Calculated properties

Mo5Si3 (I4/mcm, no. 140), off-stoichiometric, +0.2 at.% Mo; r²SCAN + transition-state theory with r²SCAN vibrations (remark: this method missed its lab check on diffusion in compounds; a lower path may exist); Arrhenius activation energy of the c-axis mass-transport diffusion coefficient of Si (not the tracer coefficient) at 300 °C: 1.80 eV; lg D of Si parallel to c at 100 °C, mass-transport diffusivity rather than tracer diffusivity, D in cm² s⁻¹: -28.0; lg D of Si parallel to c at 300 °C, mass-transport diffusivity rather than tracer diffusivity, D in cm² s⁻¹: -19.6; lg D of Si parallel to c at 400 °C, mass-transport diffusivity rather than tracer diffusivity, D in cm² s⁻¹: -17.2; pre-exponential factor of the net-transport (non-tracer) diffusion coefficient of Si along the c axis: 0.0002 cm²/s; Va of D_Si parallel to the c-axis (net-transport diffusivity, not tracer): 0.58 atomic volumes